Calculated properties

1. quartz (silica) [P3221, No. 154], interstitial F atom paired with a N atom occupying an O lattice site, total magnetization (μB): 1 for q = -1, 0 for q = -2: HISS (remark: it has rearranged away from the named sites; the pair isn't bound at some charges; other motions may carry the capture; one vibration describes it poorly; such barriers missed their lab check, and real ones can be far lower) hole capture barrier from Marcus theory (initial charge state -2) 1.43 eV
2. α-aluminum oxide [R-3c, No. 167], interstitial Fe atom, μ_tot(q = +2) = 0 μB, μ_tot(q = +1) = 1 μB, q = +1 in a metastable atomic configuration: r2SCAN meta-GGA (remark: the spin is unsure; a lower electronic state was found; a real capture probably passes through an excited state; such barriers missed their lab check, and real ones can be far lower) E_b (Marcus), electron capture, q = +2 0.28 eV, classical barrier to hole trapping by the defect in charge state +1, from configuration-coordinate curves 1.35 eV, hole capture barrier from Marcus theory (initial charge state +1) 1.13 eV